[r2SCAN with spin–orbit coupling] In2Sn3S7 (space group P21/m, No. 11), CB electrons (remark: The undoped crystal's own electrons and holes change the coefficient by 10 μV/K or more up to 10¹⁸ per cm³ at 600 K and up to 10¹⁹ at 900 K, and the second set's often at heavier doping and lower temperature too. Those values hang on the gap, and on giving electrons and holes the same relaxation time. r2SCAN usually makes a gap too narrow. HSE06 gives these bands a gap of 1.02 eV): maximum power factor per unit relaxation time (PF/τ) at 300 K = 9.9 ×10¹⁰ W/(m K² s), maximum power factor per unit relaxation time (PF/τ) at 600 K = 19 ×10¹⁰ W/(m K² s), maximum power factor per unit relaxation time (PF/τ) at 900 K = 23 ×10¹⁰ W/(m K² s)
[r2SCAN with spin–orbit coupling] KBrF6 (space group R-3m), holes: maximum power factor per unit relaxation time (PF/τ) at 300 K = 14 ×10¹⁰ W/(m K² s), maximum power factor per unit relaxation time (PF/τ) at 600 K = 21 ×10¹⁰ W/(m K² s), maximum power factor per unit relaxation time (PF/τ) at 900 K = 21 ×10¹⁰ W/(m K² s)
[r2SCAN with spin–orbit coupling] AgCuGa2Te2Se2 (space group C2), electrons (remark: The undoped crystal's own electrons and holes change the coefficient by 10 μV/K or more up to 10¹⁸ per cm³ at 900 K, and the second set's often at heavier doping and lower temperature too. Those values hang on the gap, and on giving electrons and holes the same relaxation time. r2SCAN usually makes a gap too narrow. HSE06 gives these bands a gap of 1.07 eV): maximum power factor per unit relaxation time (PF/τ) at 300 K = 1.8 ×10¹⁰ W/(m K² s), maximum power factor per unit relaxation time (PF/τ) at 600 K = 6.7 ×10¹⁰ W/(m K² s), maximum power factor per unit relaxation time (PF/τ) at 900 K = 15 ×10¹⁰ W/(m K² s)
[HSE06 with spin–orbit coupling] YMgScS4 (space group Imma, No. 74), CB electrons: maximum power factor per unit relaxation time (PF/τ) at 300 K = 6.0 ×10¹⁰ W/(m K² s), maximum power factor per unit relaxation time (PF/τ) at 600 K = 21 ×10¹⁰ W/(m K² s), maximum power factor per unit relaxation time (PF/τ) at 900 K = 38 ×10¹⁰ W/(m K² s)